Simulation summary

| Formula | Space group | Case | Method | Remark | Result |
|---|---|---|---|---|---|
| second activated complex formed as HF splits the tin–oxygen bond of Sn(OH)3-OSn(OH)3 (a cluster mimicking SnO2) in aqueous solution | - | 4 further explicit waters, etchant at 1 mol/L, a path on which the metal first binds the new group; at this point: Sn-O breaks | ωB97M-V/SMD//B3LYP-D4 | - | Sn-O Wiberg bond order (bond to the leaving group) 0.05; intrinsic atomic orbital charge on the central Sn 2.00 e; intrinsic atomic orbital charge on the leaving O -0.93 e |
| a-Si3N4 with coverages of 4.3 nm⁻² for F and 4.3 nm⁻² for NH | - | etch step (*N)2SiF2 + HCl(g) → (*N)SiClF2 + *NH (HCl breaking the Si-N back bond; once the site has reacted with 1 HF), Si site with initial bond lengths Si-F 1.58, 1.58 Å and Si-N 1.72, 1.74 Å, breaking the 1.72 Å bond, 1.16 nm² cell | RPBE//r2SCAN+rVV10 | not checked against measurements; its edge-sharing tetrahedra may be unusually reactive; one patch of a glass that a learned potential made; one site of one small amorphous model; the surface is metastable, as it has a lower form | reaction energy (from the separated reactants to the product) 0.11 eV |
| rock-salt TiC | Fm-3m, cubic | Pd substituting for Ti | PBEsol | not checked against measurements | change in formation energy at a hydrostatic volume change of -1.5% 24 meV; change in formation energy at a hydrostatic volume change of +1.5% -22 meV; change in formation energy at -2% biaxial strain in the (001) plane 60 meV; change in formation energy at +2% biaxial strain in the (001) plane -38 meV; change in formation energy at -1% strain under uniaxial stress along [100] 12 meV; change in formation energy at +1% strain under uniaxial stress along [100] -8 meV |
| monoclinic P21/c HfO2 co-doped with La (12.5%) and Ta (12.5%) on the cation sublattice | - | relaxed lattice parameters and positions (zero stress), one Hf24La4Ta4O64 SQS, no configurational averaging | r2SCAN+rVV10 | - | mean Bader charge of La 2.13 e; mean Bader charge of Hf 2.72 e; mean Bader charge of Ta 3.02 e; mean Bader charge of O -1.34 e |
| gas-phase dissociation SiH3(OMe) → SiH2(OMe) + H | - | - | r2SCAN-D4//ωB97X-D3(BJ) | not checked against measurements | bond dissociation energy at 0 K 3.72 eV |
| ZnGaInO4 | P2/m, monoclinic | H interstitial defect next to Li substituting for Zn, Ga and Zn ordered in rows, charge +1, spin 1/2, about C1 symmetry, nucleus: O with 2 Ga at 1.91 to 2.11 Å and 2 Zn at 1.97 to 2.02 Å, 2.65 Å from the atom with the most spin | PBEsol on HSE06 geometries | - | isotropic ¹⁷O hyperfine coupling a -0.92 MHz; axial ¹⁷O hyperfine coupling b (A∥ = a + 2b) -8.38 MHz; quadrupole coupling eQVzz/h of ¹⁷O -1.97 MHz; net spin on the atom (in its Voronoi cell) 0.049 electrons |
| bare Mo(110) | - | reaction SiMe3(NEt2) → C7H18NSi* + H* (by C-H scission; SiMe3(NEt2) = (diethylamino)trimethylsilane), 1.12 nm² cell, gas at 10 Pa | transition-state theory on rev-vdW-DF2//r2SCAN+rVV10 | this method missed its lab check on sticking probabilities | Arrhenius activation energy of the reaction from the adsorbed state (250 °C) 0.26 eV; log10 of the rate constant of the reaction from the adsorbed state in s⁻¹ (250 °C) 10.2; log10 of the reverse rate constant in s⁻¹ (250 °C) 4.2; log10 of the reaction probability per collision (250 °C) -0.2 |
| 4-layer stack of H-MoTe2 in AbA CaC BcB CbC stacking | - | registry given bottom first, anions in caps | r2SCAN+rVV10 | - | spacing between the facing atomic planes of layers 1 and 2 (from the bottom) 3.567 Å; spacing between the facing atomic planes of layers 2 and 3 (from the bottom) 3.564 Å; spacing between the facing atomic planes of layers 3 and 4 (from the bottom) 3.528 Å |
| pristine TiN (100) facet | - | Cl atom (in Cl4Mo; bonded to Mo, and to Ti of the surface; one of 4 alike) of the adsorbed product of the step MoCl5 → MoCl4* + Cl*, adsorption density 0.86 nm⁻² | RPBE ΔSCF on r2SCAN+rVV10 geometries | not checked against measurements; the product may have lower forms | core-level Cl 2p3/2 binding-energy shift (relative to Cl bonded to H in gaseous HCl, after adding the adsorbate-free surface's work function) -5.86 eV |
| InP | F-43m, cubic | ordered alloy with Ga substituting for 1 of 8 In atoms, charge-neutral In7GaP8 cell with F-43m symmetry, sheared on the (111) plane in the [11-2] direction, remaining stresses relaxed to zero | PBEsol | - | true shear stress (at 21% shear strain) 3.65 GPa; true shear stress (at 24.5% shear strain) 3.92 GPa; true shear stress (at 28% shear strain) 4.09 GPa; true shear stress (at 31.5% shear strain) 4.15 GPa; true shear stress (at 35% shear strain) 4.10 GPa; true shear stress (at 38.5% shear strain) 3.90 GPa |
| heavily indium-doped ZnO (P63mc, 2.78% of the zinc replaced, 1.2×10²¹ dopant atoms/cm³) | - | neutral dopants arranged periodically, fixed undoped r2SCAN cell, without spin-orbit interaction | TASK on r2SCAN geometries | the same calculation in HSE06 missed its lab check | Fermi level above the valence band edge 2.983 eV; rise of the absorption edge 1.056 eV; optical effective mass of the electrons 0.469 m_e; unscreened plasma energy 1.86 eV |
| amorphous indium gallium zinc oxide with an atomic ratio of In:Ga:Zn = 1:3:6 | - | O atom (bonded to 2 Ga and 1 Zn; 2.51 Å from the defect) at an O vacancy (charge +2; the missing O was bonded to 1 Ga and 3 Zn; nearest metals Zn at 2.0 Å, Zn at 2.5 Å, Zn at 2.7 Å, Ga at 2.8 Å and Ga at 3.1 Å) | HSE06 on r2SCAN geometries | such values missed their lab check; a learned potential made the glass; includes a lasting rearrangement of the glass | quadrupole coupling C_Q of ¹⁷O 6.15 MHz |